DFT results

wurtzite BeO (P6₃mc, No. 186), boron substituting for beryllium neighboring boron substituting for beryllium (B(Be)–B(Be)), charge state 0
functional: DFT-r2SCAN
remark: such values missed their lab check, which had only other elements
defect-induced change in the 1s binding energy of one beryllium atom 3.0 Å from the center of the defect (initial-state model, relative to the perfect crystal): 0.26 eV
defect-induced change in the 1s binding energy of one beryllium atom 3.3 Å from the center of the defect (initial-state model, relative to the perfect crystal): -0.07 eV
defect-induced change in the 1s binding energy of one beryllium atom 4.0 Å from the center of the defect (initial-state model, relative to the perfect crystal): -0.64 eV
defect-induced change in the 1s binding energy of one beryllium atom 4.5 Å from the center of the defect (initial-state model, relative to the perfect crystal): -0.79 eV